Simulation summary

Calculations on Ag12Bi3Sn (P4/mmm) with vdW-DF yield a density of states within about 0.4 eV of the Fermi level of 0.349 states/eV per atom.